When the (100) facet of YTi4N6 (#63) (YTi4N6 termination above YTi4N6) is calculated with DFT (r2SCAN), the scalar surface stress ½ Tr f (positive if tensile) is 0.9 N/m. When the (103) surface of MnCo2Ga3 (P4/mmm) (ending in MnCoGa2 over CoGa) is calculated with DFT (r2SCAN), the scalar surface stress ½ Tr f (positive if tensile) is 2.1 N/m. When the (100) facet of DyScSb (#129) (DyScSb termination above DyScSb) is calculated with r2SCAN+rVV10, the scalar surface stress ½ Tr f (positive if tensile) is 1.6 N/m. When the (101) surface of BaMnSbF (P4/nmm) (ending in Ba over MnF) is calculated with r2SCAN+rVV10, the scalar surface stress ½ Tr f (positive if tensile) is -0.1 N/m.